DFT results

- Ta(CH3NCH2) adsorbate on TaSi2(10-12), Si-terminated: rev-vdW-DF2 shortest bond from adsorbate Ta to surface Si 2.55 Å, shortest bond from adsorbate Ta to surface Ta 2.97 Å, shortest bond from adsorbate C to surface Si 1.94 Å, longest C-H bond length within the adsorbate 1.11 Å, Ta-N bond length within the adsorbate 2.00 Å, longest C-N bond length within the adsorbate 1.47 Å